Calculated properties

Within PW91, a neutral P-on-Al antisite (next to 3 As and 1 P) in Al2PAs [P3m1, No. 156] (+1.2% biaxial (0001) strain, 36-atom supercell, elemental reference states) (remark: doubtful: it includes the strain energy of another functional's geometry) is found to have a defect formation enthalpy ΔHf of 2.7 eV.